[HSE06+SOC] Ba3HfSn2O9 (space group P-3m1), electrons: maximum power factor per unit relaxation time (PF/τ) at 300 K = 2.3 ×10¹⁰ W/(m K² s), maximum power factor per unit relaxation time (PF/τ) at 600 K = 6.4 ×10¹⁰ W/(m K² s), maximum power factor per unit relaxation time (PF/τ) at 900 K = 11 ×10¹⁰ W/(m K² s)
[r²SCAN+SOC] Tl4V2O7 (space group P-3m1), holes: maximum power factor per unit relaxation time (PF/τ) at 300 K = 12 ×10¹⁰ W/(m K² s), maximum power factor per unit relaxation time (PF/τ) at 600 K = 23 ×10¹⁰ W/(m K² s), maximum power factor per unit relaxation time (PF/τ) at 900 K = 30 ×10¹⁰ W/(m K² s)